Compound	Symmetry	System	Theory	Remark	Result
free-standing (001) slab of polar orthorhombic (Pca21) Hf0.5Zr0.5O2 with 6 cation layers	-	polar along c, alternating Hf/Zr cation planes, 26 Å² surface cell with 2 NH3 added per face, faces named after the polarization direction as cut	PBEsol on r2SCAN+rVV10 geometries	not checked against measurements; the film left that phase as it relaxed, and what it became depends on the search; sensitive to the arrangement of H	vacuum level at the polarization's positive face minus that at its negative face -1.09 eV
Sn(NMe2)4 adsorbed on Si0.5Ge0.5(100), with OH on each dimer's Si and H on its Ge, on alternate sides of the row	-	associative (non-dissociative) adsorption at 0.82 nm⁻²	rev-vdW-DF2//r2SCAN+rVV10	not checked against measurements; one random arrangement of the alloy; at best metastable, as a reacted form is lower in r2SCAN+rVV10	adsorption energy (negative if bound) -1.09 eV
aqueous [Ga(NH3)6]³⁺	-	octahedral, singlet	ωB97M-V/SMD//B3LYP-D4 with 12 explicit outer waters	-	total intrinsic atomic orbital charge on the outer waters 0.34 e
low-density amorphous InGaZnO4 (4.75 g/cm³)	-	O atom (bonded to 1 In and 2 Ga; 3.52 Å from the defect) at an O vacancy holding one H (charge +1; as H on metal; the missing O was bonded to 2 In and 1 Ga; nearest metals Ga at 1.9 Å, In at 2.4 Å, In at 2.9 Å, Zn at 3.3 Å and Zn at 4.0 Å)	DFT-r2SCAN	such values missed their lab check; a learned potential made the glass	quadrupole coupling C_Q of ¹⁷O 5.14 MHz; field-gradient asymmetry η 0.57
Cu(cyclo[CCHCHCHCH])(P(CH3)3) adsorbed on Cu(111)	-	-	optB88-vdW//rev-vdW-DF2	the same calculation in rev-vdW-DF2 missed its lab check	formation energy (against Cu(s), CH4(g), PH3(g) and H2(g)) 6.16 eV
hexagonal HfI3	P63/mcm	-	optB88-vdW//rev-vdW-DF2	not checked against measurements; has imaginary modes	harmonic free energy of formation at 200 °C (from solid Hf and I2 gas at 1 bar) -0.934 eV/atom; harmonic free energy of formation at 300 °C (from solid Hf and I2 gas at 1 bar) -0.876 eV/atom; harmonic free energy of formation at 400 °C (from solid Hf and I2 gas at 1 bar) -0.819 eV/atom
amorphous Si3N4 with surface densities of 4.3 NH2 and 4.3 NH per nm²	-	reaction [C4H10N]H* + HfCp(NMe2)3 → [C4H10N]Hf(C5H5)(NMe2)2* + HNMe2 (HfCp(NMe2)3 = (cyclopentadienyl)tris(dimethylamido)hafnium) at a full inhibitor layer of butylamine (bound by BuNH2 → C4H11N*; 1.7 per nm²), less one molecule per cell,, surface cell area 1.16 nm²	r2SCAN+rVV10	one patch of a glass that a learned potential made; the slab has a lower form	Bader charge of the reacting H atom at the transition state 0.49 e; Bader charge of the reacting Hf atom at the transition state 2.33 e
amorphous HfOF2	-	reaction HfCl3* + F* + SiCl4(g) → HfCl4* + SiFCl3(g) at a top Hf atom (originally bonded to 6 F), 1.39 nm² cell	r2SCAN+rVV10	not checked against measurements; a state may be metastable; one site of one small amorphous model	reaction energy of the ligand's uptake 0.08 eV